Computed values

[WC] monoclinic Ga3Al2NP4 (space group Cm), neutral interstitial Ga, 30-atom simulation cell, with respect to the elemental phases (remark: doubtful: it includes the strain energy of another functional's geometry): formation energy E_f = 0.87 eV
[r2SCAN meta-GGA] tetragonal Ti2Cd (space group I4/mmm), neutral vacant Cd site, Ti-rich environment, 27 atoms per supercell: formation energy E_f = 1.41 eV
[r2SCAN meta-GGA] orthorhombic Sn3GeO8 (space group Immm), neutral Ge-on-Sn antisite defect (site 2 of 2), 24-atom simulation cell, with respect to the elemental phases (remark: doubtful): formation energy E_f = 0.61 eV
[MACE-MPA-0 (machine-learned potential)] cubic NiP3 (space group Im-3), neutral vacant Ni site, Ni-rich environment, 32 atoms per supercell: formation energy E_f = 2.64 eV
[MACE-MPA-0 (machine-learned potential)] rhombohedral MgZnO2 (space group R-3m), neutral vacant O site, 28-atom simulation cell, with respect to the elemental phases: formation energy E_f = 5.72 eV
[DFT (PBEsol)] InGaS2, neutral vacant In site in a sheet, 36-atom simulation cell, with respect to the elemental phases: formation energy E_f = 2.69 eV
[PBE+D3(BJ)] RbLuSe2 (space group R-3m), neutral Rb vacancy, 28-atom cell, from the pure elements (remark: doubtful: it includes the strain energy of another functional's geometry): formation energy E_f = 2.98 eV
[SevenNet-0 (machine-learned potential)] monoclinic ZrTi3O8 (space group Cm), neutral vacant Zr site, 48-atom simulation cell, with respect to the elemental phases: formation energy E_f = 12.58 eV